First-principles data

Formula	Symmetry	System	Functional	Result
Al2AsSb	R3m	-	PET-OMat-S (machine-learned potential)	softest optical mode frequency at q = 0 (negative if unstable) 58.41 cm-1
wurtzite mercury telluride	P6_3mc	-	PBEsol	softest optical mode frequency at q = 0 (negative if unstable) 17.52 cm-1
NaLiAl2Se4	P4/mmm	-	PET-OMAD-S (machine-learned potential)	softest optical mode frequency at q = 0 (negative if unstable) -75.37 cm-1
indium nitride	-	-0.75% equibiaxial strain in (11-20)	MACE-MPA-0 (machine-learned potential)	softest optical mode frequency at q = 0 (negative if unstable) 90.29 cm-1
SnSiC2	P-6m2	-	rev-vdW-DF2	softest optical mode frequency at q = 0 (negative if unstable) -187.1 cm-1
rutile tin dioxide	P4_2/mnm	[001], [100] shear strain component = +1.2%	MACE-MPA-0 (machine-learned potential)	softest optical mode frequency at q = 0 (negative if unstable) 112.3 cm-1
Cu3CsS2	P-3m1	-4.5% strain applied along the [1-100] axis	PBE	softest optical mode frequency at q = 0 (negative if unstable) 49.96 cm-1; relative permittivity εr (electronic contribution, averaged over directions) 4.832; direction-averaged n(0) 2.198
rutile GeO2	P42/mnm	+2.25% shear strain between [110] and [001]	PBEsol	softest optical mode frequency at q = 0 (negative if unstable) 148.7 cm-1